formula & symmetry & case & theory & longest Re bond length in the first coordination shell [Å] & mean transverse normal strain [%] \\
\hline
Re$_{3}$B & Cmcm & [010] axis strained uniaxially by +1% & GGA-PBE & 2.255 & -0.330 \\